[r2SCAN] tetragonal ordered Al0.5Ga0.5N in P-4m2, #115, neutral V(N) center (next to 2 Al and 2 Ga), 32-atom supercell, elemental reference states: formation enthalpy = 5.08 eV
[PW91] rhombohedral NaInSe2 in R-3m, #166, neutral Na(In) center, 28-atom supercell, elemental reference states (remark: doubtful: it includes the strain energy of another functional's geometry): formation enthalpy = 1.25 eV